We ran r2SCAN shifted to the HSE06 gap on orthorhombic magnesium mercury sulfide Mg3HgS4 (Pmn21, orthorhombic) and found that its index of refraction along a at a wavelength of 589 nm is 2.24, its index of refraction along b at a wavelength of 589 nm is 2.22 and its refractive index along the c axis at 589 nm is 2.24.

When monoclinic cesium lanthanum neptunium selenide Cs3La2NpSe6 (C2/m, monoclinic) is calculated with r2SCAN+rVV10 shifted to the HSE06 gap, the refractive index (589 nm, nearly ⊥ ab plane) is 2.27, the real part of the refractive index at 589 nm with the electric field 30° off the b axis is 2.43 and the refractive index at 589 nm in a direction 30° from the a axis is 2.56.

We ran r2SCAN+rVV10 shifted to the HSE06 gap on monoclinic K3NpSb2Te6 (C2/m, monoclinic) and found that its refractive index n for 589 nm light polarised normal to (001) is 3.25, its real part of the refractive index at 589 nm with the electric field 8° off the b axis is 4.18 and its refractive index at 589 nm in a direction 8° from the a axis is 4.22.

When PuBr2Cl3 (Cm) is calculated with r2SCAN+rVV10 shifted to the HSE06 gap, the refractive index at 589 nm in a direction 18° from the a axis is 2.15, the index of refraction along b at a wavelength of 589 nm is 2.08 and the refractive index n for 589 nm light polarised at 27° to the c axis is 2.27.

We ran r2SCAN+rVV10 shifted to the HSE06 gap on hexagonal sodium strontium phosphide NaSrP (P-62m, hexagonal) and found that its RI at 589 nm (polarization ⊥ c) is 3.00 and its refractive index along the c axis at 589 nm is 3.20.

When tetragonal BaSiAs2 (I-42d, tetragonal) is calculated with r2SCAN+rVV10 shifted to the HSE06 gap, the RI at 589 nm (polarization ⊥ c) is 3.90 and the refractive index along the c axis at 589 nm is 3.44.

When monoclinic strontium magnesium bromide SrMgBr4 (P2/m, monoclinic) is calculated with r2SCAN+rVV10 shifted to the HSE06 gap, the refractive index at 589 nm nearly normal to the bc plane is 1.79, the index of refraction along b at a wavelength of 589 nm is 1.83 and the refractive index n for 589 nm light polarised at 7° to the c axis is 1.84.

When rhombohedral SrHf4(PO4)6 (R-3, rhombohedral) is calculated with r2SCAN shifted to the HSE06 gap, the RI at 589 nm (polarization ⊥ c) is 1.65 and the refractive index along the c axis at 589 nm is 1.67.

We ran r2SCAN+rVV10 shifted to the HSE06 gap on monoclinic gadolinium indium chloride GdInCl6 (C2, monoclinic) and found that its refractive index n for 589 nm light polarised normal to (001) is 1.80, its index of refraction along a at a wavelength of 589 nm is 1.84 and its index of refraction along b at a wavelength of 589 nm is 1.84.

When Er2Te4O11 (C2/c) is calculated with r2SCAN shifted to the HSE06 gap, the refractive index n for 589 nm light polarised at 46° to the c axis is 2.01, the index of refraction along b at a wavelength of 589 nm is 2.15 and the refractive index at 589 nm in a direction 30° from the a axis is 2.27.

When C17H19ClN2O (P-1) is calculated with r2SCAN+rVV10 shifted to the HSE06 gap, the refractive index at 589 nm in a direction 18° from the a axis is 1.58, the refractive index n for 589 nm light polarised at 41° to the c axis is 1.96 and the real part of the refractive index at 589 nm with the electric field 54° off the b axis is 2.60.

We ran r2SCAN+rVV10 shifted to the HSE06 gap on NSe2 (P1) and found that its refractive index n for 589 nm light polarised at 31° to the c axis is 2.17, its refractive index at 589 nm in a direction 12° from the a axis is 2.58 and its real part of the refractive index at 589 nm with the electric field 3° off the b axis is 3.12.

We ran r2SCAN+U shifted to the HSE06 gap on Sr2YbMoO6 (P21/c) and found that its refractive index (589 nm, nearly ⊥ ab plane) is 1.67, its refractive index at 589 nm in a direction 3° from the a axis is 2.01 and its index of refraction along b at a wavelength of 589 nm is 2.07.

We ran r2SCAN+rVV10 shifted to the HSE06 gap on orthorhombic K2CdCl3F (Immm, orthorhombic) and found that its index of refraction along a at a wavelength of 589 nm is 1.60, its index of refraction along b at a wavelength of 589 nm is 1.66 and its refractive index along the c axis at 589 nm is 1.66.

When 8H-Ba2CrTaO6 is calculated with r2SCAN+U shifted to the HSE06 gap, the RI at 589 nm (polarization ⊥ c) is 2.16 and the refractive index along the c axis at 589 nm is 2.19.

When triclinic TaTe2Br6 (P-1, triclinic) is calculated with r2SCAN+rVV10 shifted to the HSE06 gap, the refractive index n for 589 nm light polarised at 38° to the c axis is 2.44, the real part of the refractive index at 589 nm with the electric field 8° off the b axis is 2.66 and the refractive index at 589 nm in a direction 44° from the a axis is 2.97.

When monoclinic gallium rhodium selenide GaRhSe3 (P21/m, monoclinic) is calculated with r2SCAN+rVV10 shifted to the HSE06 gap, the refractive index n for 589 nm light polarised at 41° to the c axis is 3.74, the index of refraction along b at a wavelength of 589 nm is 4.21 and the refractive index at 589 nm in a direction 49° from the a axis is 4.56.

We ran r2SCAN shifted to the HSE06 gap+SOC on rhombohedral Tl2ICl (R3m, rhombohedral) and found that its RI at 589 nm (polarization ⊥ c) is 2.46 and its refractive index along the c axis at 589 nm is 2.65.

When orthorhombic potassium holmium copper selenide KHo2CuSe4 (Cmcm, orthorhombic) is calculated with r2SCAN+rVV10 shifted to the HSE06 gap, the index of refraction along a at a wavelength of 589 nm is 2.75, the index of refraction along b at a wavelength of 589 nm is 2.67 and the refractive index along the c axis at 589 nm is 2.80.

We ran r2SCAN+rVV10 shifted to the HSE06 gap on monoclinic CeHCl5 (C2/c, monoclinic) and found that its refractive index at 589 nm nearly normal to the bc plane is 1.86, its index of refraction along b at a wavelength of 589 nm is 2.01 and its refractive index n for 589 nm light polarised at 3° to the c axis is 2.13.

When triclinic C25H34O3 (P1, triclinic) is calculated with r2SCAN+rVV10 shifted to the HSE06 gap, the refractive index n for 589 nm light polarised at 33° to the c axis is 1.63, the refractive index at 589 nm in a direction 18° from the a axis is 1.67 and the real part of the refractive index at 589 nm with the electric field 21° off the b axis is 1.73.

When rhombohedral scandium americium oxide ScAm3O6 (R-3, rhombohedral) is calculated with r2SCAN shifted to the HSE06 gap, the RI at 589 nm (polarization ⊥ c) is 2.73 and the refractive index along the c axis at 589 nm is 2.56.

When rhombohedral rubidium zinc antimonide Rb4ZnSb2 (R-3m, rhombohedral) is calculated with r2SCAN+rVV10 shifted to the HSE06 gap, the RI at 589 nm (polarization ⊥ c) is 2.58 and the refractive index along the c axis at 589 nm is 3.52.

When tetragonal Rb5Nb3OF18 (I4cm, tetragonal) is calculated with r2SCAN shifted to the HSE06 gap, the RI at 589 nm (polarization ⊥ c) is 1.52 and the refractive index along the c axis at 589 nm is 1.56.